| compound | space group | theory | result |
|---|---|---|---|
| Ca2Mg3Sn4 | Cmce | DFT (r2SCAN) | free-carrier plasma frequency 3.69 eV; RMS Fermi velocity 4.90 ×10⁵ m/s; λ × ρ0 19.3 ×10⁻¹⁶ Ω m²; min. plasma freq. 2.84 eV; maximum Drude plasma frequency 4.17 eV; resistivity scaling figure of merit ρλ for the best axis 16.1 ×10⁻¹⁶ Ω m² |
| Sc4CoPt3 | Pmmm | DFT (r2SCAN) | largest local spin moment inside an integration sphere 1.63 Bohr magnetons |
| Ta4VMn5 | P4/mmm | DFT (r2SCAN) | volume per atom 14.1 Å³ per atom |
| LaIrGeN | P4/nmm | DFT (r2SCAN) | imaginary dielectric function ε2 (interband only) at 3 eV 9.9; imaginary dielectric function ε2 (interband only) at 5 eV 8.1 |